{"formula": "Au₂Pd₉Nb", "sg": "P4/mmm", "xc": "r2SCAN", "remark": "metallic, and in good metals electrons carry most of the heat", "K/G": 3.32, "longitudinal acoustic velocity [km/s]": 4.47, "transverse sound velocity [km/s]": 2.07, "average speed of sound [km/s]": 2.33, "Θ_D [K]": 279, "minimum phonon thermal conductivity [W m-1 K-1]": 0.77}